Simulation summary

1. Sc(cyclo[CCHCHCHCH]) adsorbed on Al/Sc-terminated Al3Sc(111): rev-vdW-DF2 longest C-C bond length within the adsorbate 1.45 Å
2. Ti(CH3NCH2)(N(CH3)2)2Cp adsorbed on Si-terminated C49-TiSi2(021) (axes a < c < b): rev-vdW-DF2 longest C-C bond length within the adsorbate 1.43 Å